DFT results

| Crystal | Symmetry | Method | Result |
|---|---|---|---|
| Co1 Ho1 Si1 | Pnma, #62 | r2SCAN | distance between the nearest cobalt and silicon atoms 2.38 Å; distance between the nearest holmium and cobalt atoms 2.81 Å |
| Co3 Ga2 Zn2 | R-3m, #166 | r2SCAN | distance between the nearest cobalt and gallium atoms 2.38 Å; distance between the nearest cobalt and zinc atoms 2.44 Å |
| O4 Pr2 Pt1 | Cmce, #64 | r2SCAN | distance between the nearest platinum and oxygen atoms 2.07 Å; distance between the nearest praseodymium and oxygen atoms 2.33 Å |
| Cr1 V2 W1 | Fm-3m, #225 | r2SCAN | distance between the nearest vanadium and chromium atoms 2.61 Å; distance between the nearest vanadium and tungsten atoms 2.61 Å |
| Ba4 Br2 Pb1 Te1 | P2/m, #10 | r2SCAN+rVV10 | distance between the nearest barium and lead atoms 3.37 Å; distance between the nearest barium and bromine atoms 3.45 Å; distance between the nearest barium and tellurium atoms 3.47 Å |
| Mn1 P1 S1 | P2_1/c, #14 | r2SCAN | distance between the nearest phosphorus and sulfur atoms 2.22 Å; distance between the nearest manganese and phosphorus atoms 2.30 Å |
| NpTiCl6 | C2/m | r2SCAN+U+rVV10 | distance between the nearest titanium and chlorine atoms 2.44 Å; distance between the nearest neptunium and chlorine atoms 2.70 Å |
| C3 N3 O1 Ti8 | R-3m, #166 | r2SCAN | distance between the nearest titanium and oxygen atoms 2.11 Å; distance between the nearest titanium and carbon atoms 2.12 Å; distance between the nearest titanium and nitrogen atoms 2.13 Å |
| ScNi5P | P4/mmm | r2SCAN | distance between the nearest nickel and phosphorus atoms 2.23 Å; distance between the nearest scandium and nickel atoms 2.57 Å |
| F8 H2 K1 Np1 | P-1, #2 | r2SCAN+rVV10 | distance between the nearest hydrogen and fluorine atoms 0.96 Å; distance between the nearest neptunium and fluorine atoms 2.04 Å; distance between the nearest potassium and fluorine atoms 2.65 Å |
| Au5 Sn3 Sr2 | Ibam, #72 | r2SCAN | distance between the nearest gold and tin atoms 2.65 Å; distance between the nearest strontium and gold atoms 3.36 Å |
| B1 Pt3 Zn1 | C2/m, #12 | r2SCAN | distance between the nearest platinum and boron atoms 2.15 Å; distance between the nearest platinum and zinc atoms 2.58 Å |
| Ag1 La2 Pd3 Si4 | P-4m2, #115 | r2SCAN | distance between the nearest palladium and silicon atoms 2.45 Å; distance between the nearest silver and silicon atoms 2.56 Å; distance between the nearest lanthanum and silicon atoms 3.26 Å |
| Au2 O1 Sr4 | I4/mmm, #139 | r2SCAN | distance between the nearest strontium and oxygen atoms 2.47 Å; distance between the nearest strontium and gold atoms 3.15 Å |
| F6 Hg3 Mn1 S2 | P-3m1, #164 | r2SCAN+U+rVV10 | distance between the nearest manganese and fluorine atoms 1.81 Å; distance between the nearest mercury and sulfur atoms 2.36 Å |
| Ga1 Na1 O1 S1 | Pmc2_1, #26 | r2SCAN | distance between the nearest gallium and oxygen atoms 1.83 Å; distance between the nearest gallium and sulfur atoms 2.29 Å; distance between the nearest sodium and oxygen atoms 2.35 Å |
| C2 Co6 Ga1 Mg1 | Fm-3m, #225 | r2SCAN | distance between the nearest cobalt and carbon atoms 1.87 Å; distance between the nearest cobalt and gallium atoms 2.65 Å; distance between the nearest magnesium and cobalt atoms 2.65 Å |
| Au2 Pd7 Sr3 | R-3m, #166 | r2SCAN | distance between nearest palladium atoms 2.75 Å; distance between the nearest palladium and gold atoms 2.76 Å; distance between the nearest strontium and palladium atoms 3.15 Å; distance between the nearest strontium and gold atoms 3.20 Å |
| Ca3 Ga2 Ir1 | Pnma, #62 | r2SCAN | distance between the nearest iridium and gallium atoms 2.47 Å; distance between the nearest calcium and iridium atoms 2.99 Å |
| C3 Cs1 Fe1 N3 | Fm-3m, #225 | r2SCAN | distance between the nearest carbon and nitrogen atoms 1.17 Å; distance between the nearest iron and carbon atoms 1.89 Å; distance between the nearest iron and nitrogen atoms 1.93 Å; distance between the nearest cesium and nitrogen atoms 3.57 Å |
| K1 Mn1 Te3 Tm1 | Cmcm, #63 | r2SCAN+rVV10 | distance between the nearest manganese and tellurium atoms 2.68 Å; distance between the nearest thulium and tellurium atoms 3.05 Å; distance between the nearest potassium and tellurium atoms 3.53 Å |
| Ca1 Ni4 Si2 | P4_2/mnm, #136 | r2SCAN | distance between the nearest nickel and silicon atoms 2.31 Å; distance between the nearest calcium and silicon atoms 2.78 Å |
| Zr2CoRu | P4/mmm | r2SCAN | distance between the nearest zirconium and cobalt atoms 2.81 Å; distance between the nearest zirconium and ruthenium atoms 2.81 Å |
| Ga2 O9 Sr3 Ta1 | P-3m1, #164 | r2SCAN | distance between the nearest gallium and oxygen atoms 1.96 Å; distance between the nearest tantalum and oxygen atoms 1.97 Å; distance between the nearest strontium and oxygen atoms 2.73 Å |
| Fe1 Pt3 | Pmmm, #47 | r2SCAN | distance between nearest platinum atoms 2.69 Å; distance between the nearest iron and platinum atoms 2.71 Å |
| Mo2 Ta3 Ti1 | P4/mmm, #123 | r2SCAN | distance between the nearest tantalum and molybdenum atoms 2.74 Å; distance between the nearest titanium and tantalum atoms 2.87 Å |
| As2 K2 Li1 V1 | Ibam, #72 | r2SCAN+rVV10 | distance between the nearest vanadium and arsenic atoms 2.50 Å; distance between the nearest lithium and arsenic atoms 2.69 Å; distance between the nearest potassium and lithium atoms 3.34 Å |
| F12 Mg3 Rb4 V1 | Im-3m, #229 | r2SCAN+U | distance between the nearest magnesium and fluorine atoms 1.99 Å; distance between the nearest vanadium and fluorine atoms 2.10 Å; distance between the nearest rubidium and fluorine atoms 2.89 Å |
| As3 C1 Sc8 Se3 | R-3m, #166 | r2SCAN | distance between the nearest scandium and carbon atoms 2.33 Å; distance between the nearest scandium and arsenic atoms 2.64 Å; distance between the nearest scandium and selenium atoms 2.75 Å |
| Au1 K2 Sb1 | Cmcm, #63 | r2SCAN+rVV10 | distance between the nearest gold and antimony atoms 2.66 Å; distance between the nearest potassium and antimony atoms 3.52 Å |
| TaV2Pt | Ama2 | r2SCAN | distance between nearest vanadium atoms 2.46 Å; distance between the nearest tantalum and vanadium atoms 2.47 Å; distance between the nearest vanadium and platinum atoms 2.72 Å |
| La1 Rh4 Sb3 Sr2 | P-4m2, #115 | r2SCAN | distance between the nearest rhodium and antimony atoms 2.59 Å; distance between the nearest lanthanum and rhodium atoms 2.78 Å; distance between the nearest strontium and rhodium atoms 3.41 Å |